Simulation summary

UFeSi2 in Immm by r2SCAN => energy of formation -0.36 eV/atom
Ba2BeAs2 in Pnnm by r2SCAN+rVV10 => energy of formation -1.04 eV/atom
Fe3Co4NiGa2 in R-3m by PBEsol => energy of formation -0.17 eV/atom
CuTiF6 in P4/mmm by r2SCAN+U => energy of formation -2.82 eV/atom
Cs2PbHf2O6 in I4/mmm by PBEsol => energy of formation -2.49 eV/atom
TlMn3O6 in C2/m by r2SCAN+rVV10 => energy of formation -1.87 eV/atom
CsSnI3 in C2/m by r2SCAN+rVV10 => energy of formation -1.01 eV/atom
B36O5 in Cm by r2SCAN => energy of formation -0.62 eV/atom
ScZrCu2 in P4/mmm by r2SCAN => energy of formation -0.18 eV/atom
Ti3TaC4 in I4/mmm by PBE => energy of formation -0.83 eV/atom
NaCdCl3 in R-3m by vdW-DF3-opt2 => energy of formation -1.48 eV/atom
NiVOF5 in P-1 by r2SCAN+U+rVV10 => energy of formation -2.55 eV/atom